Calculated properties

With r²SCAN, we obtain for Ba3YAl8 (space group R3m) a plasma frequency of 3.93 eV, a rms Fermi velocity of 5.90 ×10⁵ m/s, a resistivity times mean free path of 19.5 ×10⁻¹⁶ Ω m², a lowest plasma frequency of 3.53 eV, a highest plasma frequency of 4.12 eV and a resistivity times mean free path along best axis of 17.9 ×10⁻¹⁶ Ω m².
Calculations on MnRh₆Ru (space group P4/mmm) with r²SCAN yield a plasma frequency of 4.86 eV, a rms Fermi velocity of 3.66 ×10⁵ m/s, a resistivity times mean free path of 8.72 ×10⁻¹⁶ Ω m², a lowest plasma frequency of 4.51 eV, a highest plasma frequency of 5.02 eV and a resistivity times mean free path along best axis of 8.49 ×10⁻¹⁶ Ω m².
With r²SCAN, we obtain for Fe₃SiTi₂ (space group P6₃/mmc) a plasma frequency of 2.57 eV, a rms Fermi velocity of 3.00 ×10⁵ m/s, a resistivity times mean free path of 24.5 ×10⁻¹⁶ Ω m², a lowest plasma frequency of 2.09 eV, a highest plasma frequency of 3.32 eV and a resistivity times mean free path along best axis of 16.8 ×10⁻¹⁶ Ω m².
Calculations on Bi₄Pd₂Sr₃ (space group C2/m) with r2SCAN+rVV10 yield a plasma frequency of 1.52 eV, a rms Fermi velocity of 3.62 ×10⁵ m/s, a resistivity times mean free path of 87.9 ×10⁻¹⁶ Ω m², a lowest plasma frequency of 0.73 eV, a highest plasma frequency of 2.00 eV and a resistivity times mean free path along best axis of 55.9 ×10⁻¹⁶ Ω m².